Simulation summary

r²SCAN run on nickel titanium silicide (Ni₂TiSi) (P6₃/mmc), (0001) facet (remark: on the Ti side of (0001), O next to Ti, H to Ni) finished: energy of H2O's fragments side by side in r2SCAN = -2.60 eV